Calculated properties

CuInO4Sn (No. 26) was studied in PBEsol, where its computed energy band gap equals 0.00 eV.
Within GW (G₀W₀@PBE), ordered Ta0.25Nb0.75N (No. 5) (applied [100]–[001] shear of +2.25%) is found to have a computed energy band gap of 0.65 eV.
In experiments on O3Sc2 (Ia-3), the band gap is 5.7 eV. O3Sc2 (No. 167) was studied in HSE06, where its computed energy band gap equals 6.08 eV.
Within LDA, AgCu2Sn (Pm) (-0.8% uniaxial strain along [010]) is found to have a computed energy band gap of 0.00 eV.
Within HSE06@PBE, ordered Hf0.75Zr0.25Se2 (No. 111) is found to have a computed energy band gap of 1.25 eV.
ordered Si0.375Ge0.625 (No. 8) ((001)-plane biaxial strain: +1%) was studied in GFN1-xTB (tight binding) (remark: doubtful: the gap is so narrow that the bands may be crossed or inverted), where its computed energy band gap equals 0.07 eV.
Within PBE+D3(BJ), ordered SnS1.5Se0.5 (No. 8) ((100)-plane biaxial strain: -0.75%) is found to have a computed energy band gap of 0.97 eV.
Within r2SCAN, Cr2O4Zn (No. 141) is found to have a computed energy band gap of 2.35 eV.